Simulation summary

| crystal | space group | case | functional | remark | result |
|---|---|---|---|---|---|
| Si(100)-(2×1), with one H on each dimer atom versus amorphous SiO2 with 4.1 OH per nm² | - | initial uptake of SiH4 with no inhibitor, precursor at 10 Pa | transition-state theory on optB88-vdW//r²SCAN+rVV10 (no better than guessing on published processes) | r2SCAN+rVV10 missed its lab check on sticking probabilities; first steps on ideal surfaces, not a film's selectivity; one patch of a glass that a learned potential made; the slab has a lower form; this approach missed its lab check on selectivity | base-10 logarithm of the ratio of uptake rates on H-passivated Si versus SiO$_{2}$ at 400 °C -6.0; base-10 logarithm of the ratio of uptake rates on H-passivated Si versus SiO$_{2}$ at 500 °C -5.0; base-10 logarithm of the ratio of uptake rates on H-passivated Si versus SiO$_{2}$ at 600 °C -4.4 |
| tetragonal Sc$_{3}$MgRu$_{2}$ | P4/mmm, No. 123 | - | r2SCAN meta-GGA | not checked against measurements | electron-phonon coupling constant λ 0.238; a-axis transport EPC constant 0.231; transport electron-phonon coupling strength λ$_{tr}$ for current along c 0.231; Allen-Dynes logarithmic average phonon frequency 18.4 meV |
| a-InGaZnO$_{4}$ with a surface OH coverage of 6.9 per nm² | - | reaction O-[C3H9Si]* + Hf(NMe2)4 → O-Hf(NMe2)3* + [C3H9Si]NMe2 (Hf(NMe2)4 = tetrakis(dimethylamido)hafnium) at a full inhibitor layer of (dimethylamino)trimethylsilane (bound by SiMe3(NMe2) + H* → SiC3H9* + C2H7N; 3.4 per nm²), simulation cell cross-section 1.16 nm² | r²SCAN+rVV10 | not checked against measurements; one patch of a glass that a learned potential made; the slab has a lower form | reaction energy with the products still adsorbed, referenced to the separated reactants 1.46 eV; E(separated products) − E(separated reactants) 0.30 eV |
| α-quartz SiO$_{2}$ | - | ($\mathrm{C_{O}}$ + $\mathrm{Ge_{Si}}$) complex, charge 0, spin 1, about C1 symmetry, nucleus: O with 2 Si at 1.61 Å, 3.22 Å from the atom with the most spin | r²SCAN on HSE06 geometries | - | C$_{Q}$(¹⁷O) -5.21 MHz; N↑ − N↓ in the atom's Voronoi cell 0.015 electrons |
| bare Ru(0001) | - | reaction [CH3O3S]* + HfCp(NMe2)3 → NMe2* + [CH3O3S]Hf(C5H5)(NMe2)2* (HfCp(NMe2)3 = (cyclopentadienyl)tris(dimethylamido)hafnium) at a full inhibitor layer of methanesulfonic acid (bound by MeSO3H → CH3SO3* + ½ H2; 5.7 per nm²), 1.57 nm² cell | optB88-vdW//r²SCAN+rVV10 | not checked against measurements; from a constrained structure, not a true saddle; its electronic state is in doubt | ΔE‡ relative to the separated reactants 5.46 eV; transition-state energy relative to the adsorbed state 6.38 eV |
| AuAl2 | Fm-3m | N migration by the interstitial mechanism | r²SCAN + harmonic transition-state theory | not checked against measurements | log10 diffusivity (m²/s, T = 100 °C) -12.1; log10 diffusivity (m²/s, T = 400 °C) -9.8; log10 diffusivity (m²/s, T = 800 °C) -8.8; effective activation energy of diffusivity, −k$_{B}$ d(ln D)/d(1/T), at 400 °C 0.37 eV; base-10 logarithm of the Arrhenius prefactor for diffusion in m²/s at 400 °C -7.0 |
| amorphous In-Ga-Zn-O (In:Ga:Zn = 2:1:2) | - | In atom (bonded to 5 O; 3.92 Å from the defect) at an O vacancy holding one H (charge +1; as H on metal; the missing O was bonded to 3 In; nearest metals In at 2.1 Å, In at 2.1 Å, In at 2.6 Å, In at 3.3 Å and Zn at 3.5 Å) | r2SCAN meta-GGA | such values missed their lab check, which had only other elements; a learned potential made the glass | nuclear quadrupole interaction constant C_Q(¹¹⁵In) -267 MHz; quadrupolar asymmetry parameter η$_{Q}$ 0.56 |
| amorphous In-Ga-Zn-O (In:Ga:Zn = 2:2:1) | - | Ga atom (bonded to 5 O; 3.71 Å from the defect) at interstitial H (charge +1; as a hydroxyl; nearest metals Ga at 2.3 Å, Ga at 2.5 Å, Ga at 2.6 Å, In at 2.7 Å and In at 3.5 Å) | HSE06 on r²SCAN geometries | such values missed their lab check; a learned potential made the glass; includes a lasting rearrangement of the glass; the sign means little, as η is near 1 | ⁷¹Ga quadrupole coupling C_Q (eQV_zz/h) -8.7 MHz |
| Si(111) with hydrogen termination | - | reaction SiHCl3(g) + H* → SiHCl2* + HCl(g) (exchange with a surface group; the two bonds swap partners) at a surface Si atom, slab area 1.15 nm² per cell | transition-state theory on HSE06-D3(BJ)//r²SCAN+rVV10 with a CCSD(T) cluster correction | not checked against measurements | log10 of the barrier-crossing rate in s⁻¹ per vacant site from the gas phase at 400 °C and 1 Torr -14.7; log10 of the barrier-crossing rate in s⁻¹ per vacant site from the gas phase at 600 °C and 1 Torr -10.9; log10 of the barrier-crossing rate in s⁻¹ per vacant site from the gas phase at 800 °C and 1 Torr -8.4; log10 of the barrier-crossing rate in s⁻¹ per vacant site from the gas phase at 1000 °C and 1 Torr -6.7; log10 of the rate constant (s⁻¹) for reaction from the adsorbed state at 400 °C -5.9; log10 of the rate constant (s⁻¹) for reaction from the adsorbed state at 600 °C -1.7 |
| a-TiO$_{2}$ with a surface OH coverage of 4.1 per nm² | - | tetrakis(dimethylamido)titanium adsorbed on a full inhibitor layer of aniline (bound by aniline + OH* → C6H6N* + H2O; 2.7 per nm²), less one molecule per cell,, simulation cell cross-section 1.46 nm² | transition-state theory on r²SCAN+rVV10 | not checked against measurements; one patch of a glass that a learned potential made; with estimated vibrations | Arrhenius activation energy of molecular desorption at 250 °C 1.52 eV; log10 of the prefactor of molecular desorption in s⁻¹ at 250 °C 21.4; log10 of the molecular desorption rate constant in s⁻¹ at 150 °C 3.2; log10 of the molecular desorption rate constant in s⁻¹ at 250 °C 6.7; log10 of the molecular desorption rate constant in s⁻¹ at 350 °C 9.0 |
| bare Cu(111) surface | - | full inhibitor layer of tris(dimethylamino)(methyl)silane (bound by SiMe(NMe2)3 → SiC7H20N3* + ½ H2), 1.48 nm² supercell, coverage of 2.0 molecules/nm² | rev-vdW-DF2//r²SCAN+rVV10 | r2SCAN+rVV10 missed its lab check on layers' densities and losses; the full layer is unfavourable at 200 °C and 100 Pa; this layer may not form | mean per-molecule reaction energy (ΔE) 0.00 eV; reaction energy for refilling the vacancy left by the most weakly bound molecule 0.05 eV |
| D019 Al3Y(0001) with one adsorbed O atom per cell | - | 137 Å² surface cell | r²SCAN + Boltzmann transport | this method missed its lab check on pure metals; includes a change of the whole surface's reconstruction | diffusivity of surface scattering, 1 - p (0 if perfectly specular) 0.621; thickness-normalised excess resistivity Δρ·d for one surface of a thick film 37.22 μΩ cm nm; diffuse-scattering cross-section of a single defect 39.6 Å²; defect-induced increase in the resistivity-thickness product, scaled to a defect density of 1 nm⁻² 23.77 μΩ cm nm |
| gas-phase ion-pair formation e⁻ + SiF2(OtBu) → SiF(OtBu)⁺ + F⁻ + e⁻ | - | - | r²SCAN-D4//ωB97X-D3(BJ) | not checked against measurements | 0 K thermochemical limit for the reaction 10.24 eV |
| gas-phase reaction Ge(C5Me5)2 → Ge(C5Me5) + C5Me5 | - | - | r²SCAN-D4//PBE0-D3(BJ) | not checked against measurements | BDE at 298 K 220.6 kJ/mol |
| bare Pt(111) surface | - | one impact of a neutral 6.8 eV Xe atom, 45° off-normal incidence, aimed along a line 1.61 Å from one top-layer Pt atom and 0.84 Å from another, substrate temperature 0 K | r²SCAN molecular dynamics | one trajectory, not a mean | largest depth attained by Xe along the inward normal from the uppermost host atom (negative above it) -2.05 Å; r$_{min}$(projectile–Pt) over the trajectory 2.19 Å; highest single-atom platinum recoil energy in the target 1.21 eV |
| fluorinated monoclinic HfO2(001), with 7.6 bridging F per nm² | - | Cl atom (bonded to Hf of the surface) of reacted SiMe3Cl (split into C3H9Si (on O) and Cl (on Hf)), coverage 0.95 per nm² | PBEsol ΔSCF on r²SCAN+rVV10 geometries | not checked against measurements; one of several forms of this termination; the surface is metastable, as it has a lower form; other products may be lower | Cl 2p3/2 core-level shift vs. Si-bonded Cl in gaseous Me3SiCl -1.66 eV |